{"compound": "Pt2TiO6", "space_group": "Pnnm", "method": "r2SCAN+U", "absolute ratio of negative- to positive-Grüneisen mode contributions to thermal expansion at 300 K, calculated with r²SCAN+U [%]": 0.00, "mean linear CTE at 300 K (r2SCAN+U, full QHA) [10⁻⁶/K]": 5.8}